Simulation summary

r²SCAN run on BaGa(BO₃)F₂ [P6₃/m], T/K = 600 finished: lattice contribution to the thermal conductivity parallel to a = 1.4 W/(m K), lattice thermal conductivity along [010] = 1.4 W/(m K), κ_lat (c axis) = 1.3 W/(m K)
r²SCAN run on Ba₃CuPtO₆ [C2/c], T/K = 600 finished: κph = 2.5 W/(m K), κL (isotopically pure) = 2.5 W/(m K), κL at 100 nm grain size = 2.0 W/(m K), lattice thermal diffusivity (D_lat) = 0.98 mm²/s, CV = 2.51 MJ/(m³ K), heat-capacity-weighted mean anharmonic linewidth relative to frequency (%) = 3.8
r²SCAN run on GdS2 [P21/c], at 600 K finished: lattice contribution to the thermal conductivity parallel to a = 1.4 W/(m K), lattice thermal conductivity along [010] = 1.5 W/(m K), κ_lat (c axis) = 1.5 W/(m K)
r2SCAN+U run on ErMnO3 [Pnma], at 600 K finished: κph = 2.8 W/(m K), κL (isotopically pure) = 2.8 W/(m K), κL at 100 nm grain size = 2.4 W/(m K), lattice thermal diffusivity (D_lat) = 0.79 mm²/s, CV = 3.49 MJ/(m³ K), heat-capacity-weighted mean anharmonic linewidth relative to frequency (%) = 4.5
r2SCAN+U+rVV10 run on Mn₅SnO₁₂ [C2/m], T/K = 600 finished: κph = 18 W/(m K), κL (isotopically pure) = 18 W/(m K), κL at 100 nm grain size = 14 W/(m K), lattice thermal diffusivity (D_lat) = 5.2 mm²/s, CV = 3.46 MJ/(m³ K), heat-capacity-weighted mean anharmonic linewidth relative to frequency (%) = 1.6
r²SCAN run on C14 Laves phase TaCo₂, T/K = 300 (remark: metallic, and in good metals electrons carry most of the heat; the lattice part leaves out scattering by electrons, so may be too high) finished: κph = 8.1 W/(m K), κL (isotopically pure) = 8.1 W/(m K), κL at 100 nm grain size = 5.6 W/(m K), lattice thermal diffusivity (D_lat) = 2.7 mm²/s, CV = 3.03 MJ/(m³ K), heat-capacity-weighted mean anharmonic linewidth relative to frequency (%) = 0.87
r²SCAN run on YBi₂O₄Br [P4/mmm], T/K = 300 finished: κph = 7.4 W/(m K), κL (isotopically pure) = 7.4 W/(m K), κL at 100 nm grain size = 5.3 W/(m K), lattice thermal diffusivity (D_lat) = 3.6 mm²/s, CV = 2.04 MJ/(m³ K), heat-capacity-weighted mean anharmonic linewidth relative to frequency (%) = 2.6
r2SCAN+U run on ZnNiAlO₄ [C2/c], T/K = 300 finished: lattice contribution to the thermal conductivity parallel to a = 28 W/(m K), lattice thermal conductivity along [010] = 25 W/(m K), κ_lat (c axis) = 26 W/(m K)
r²SCAN run on Be2GeSiP4 [I-4], at 300 K finished: κph = 76 W/(m K), κL (isotopically pure) = 85 W/(m K), κL at 100 nm grain size = 18 W/(m K), lattice thermal diffusivity (D_lat) = 41 mm²/s, CV = 1.86 MJ/(m³ K), heat-capacity-weighted mean anharmonic linewidth relative to frequency (%) = 0.25
r2SCAN+rVV10 run on Ba7Br2Cl12 [P-6], at 300 K finished: lattice contribution to the thermal conductivity parallel to a = 0.40 W/(m K), lattice thermal conductivity along [010] = 0.40 W/(m K), κ_lat (c axis) = 0.54 W/(m K)
r2SCAN+rVV10 run on CsNdHgSe₃ [Cmcm], T/K = 300 finished: κph = 0.90 W/(m K), κL (isotopically pure) = 0.91 W/(m K), κL at 100 nm grain size = 0.73 W/(m K), lattice thermal diffusivity (D_lat) = 0.72 mm²/s, CV = 1.26 MJ/(m³ K), heat-capacity-weighted mean anharmonic linewidth relative to frequency (%) = 3.4
r2SCAN+U run on NiCrO₄·H₂O [C2/c], T/K = 300 finished: κph = 3.6 W/(m K), κL (isotopically pure) = 3.6 W/(m K), κL at 100 nm grain size = 3.0 W/(m K), lattice thermal diffusivity (D_lat) = 1.5 mm²/s, CV = 2.42 MJ/(m³ K), heat-capacity-weighted mean anharmonic linewidth relative to frequency (%) = 2.8
r²SCAN run on AgMgAsO4 [I-4], at 300 K finished: lattice contribution to the thermal conductivity parallel to a = 2.0 W/(m K), lattice thermal conductivity along [010] = 2.0 W/(m K), κ_lat (c axis) = 1.8 W/(m K)
r²SCAN run on Ca4TaN4 [P-1], at 600 K finished: κph = 2.6 W/(m K), κL (isotopically pure) = 2.6 W/(m K), κL at 100 nm grain size = 2.1 W/(m K), lattice thermal diffusivity (D_lat) = 1.1 mm²/s, CV = 2.37 MJ/(m³ K), heat-capacity-weighted mean anharmonic linewidth relative to frequency (%) = 4.3
r²SCAN run on NaScS₂ [R3̄m], T/K = 300 finished: κph = 6.5 W/(m K), κL (isotopically pure) = 6.5 W/(m K), κL at 100 nm grain size = 5.2 W/(m K), lattice thermal diffusivity (D_lat) = 3.4 mm²/s, CV = 1.88 MJ/(m³ K), heat-capacity-weighted mean anharmonic linewidth relative to frequency (%) = 1.4
r²SCAN run on Sc₆TeO₁₂ [R3̄], T/K = 600 finished: κph = 4.1 W/(m K), κL (isotopically pure) = 4.1 W/(m K), κL at 100 nm grain size = 3.3 W/(m K), lattice thermal diffusivity (D_lat) = 1.2 mm²/s, CV = 3.35 MJ/(m³ K), heat-capacity-weighted mean anharmonic linewidth relative to frequency (%) = 4.2
r2SCAN+U run on LaV(PO₄)₂ [C2], T/K = 300 finished: κph = 3.0 W/(m K), κL (isotopically pure) = 3.0 W/(m K), κL at 100 nm grain size = 2.3 W/(m K), lattice thermal diffusivity (D_lat) = 1.4 mm²/s, CV = 2.17 MJ/(m³ K), heat-capacity-weighted mean anharmonic linewidth relative to frequency (%) = 2.9
r²SCAN run on Mn₂RhSe₄ [Cm], T/K = 600 (remark: metallic, and in good metals electrons carry most of the heat; the lattice part leaves out scattering by electrons, so may be too high) finished: lattice contribution to the thermal conductivity parallel to a = 0.79 W/(m K), lattice thermal conductivity along [010] = 1.3 W/(m K), κ_lat (c axis) = 0.87 W/(m K)
r2SCAN+U run on TaVO₄ [I4₁md], T/K = 600 finished: κph = 5.3 W/(m K), κL (isotopically pure) = 5.3 W/(m K), κL at 100 nm grain size = 4.0 W/(m K), lattice thermal diffusivity (D_lat) = 1.6 mm²/s, CV = 3.44 MJ/(m³ K), heat-capacity-weighted mean anharmonic linewidth relative to frequency (%) = 4.1
r²SCAN run on SrAlSiN₃ [P2₁], T/K = 300 finished: lattice contribution to the thermal conductivity parallel to a = 19 W/(m K), lattice thermal conductivity along [010] = 19 W/(m K), κ_lat (c axis) = 18 W/(m K)
r2SCAN+U run on LaCrIrO₆ [P3̄1c], T/K = 300 finished: lattice contribution to the thermal conductivity parallel to a = 4.7 W/(m K), lattice thermal conductivity along [010] = 4.7 W/(m K), κ_lat (c axis) = 4.1 W/(m K)
r2SCAN+rVV10 run on WMoSeS₃ [P3m1], T/K = 300 finished: lattice contribution to the thermal conductivity parallel to a = 110 W/(m K), lattice thermal conductivity along [010] = 110 W/(m K), κ_lat (c axis) = 1.4 W/(m K)
r²SCAN run on SbO2F [Cc], at 300 K finished: lattice contribution to the thermal conductivity parallel to a = 14 W/(m K), lattice thermal conductivity along [010] = 9.7 W/(m K), κ_lat (c axis) = 12 W/(m K)
r²SCAN run on InGa₂N₃ [Cmc2₁], T/K = 300 finished: lattice contribution to the thermal conductivity parallel to a = 63 W/(m K), lattice thermal conductivity along [010] = 67 W/(m K), κ_lat (c axis) = 69 W/(m K)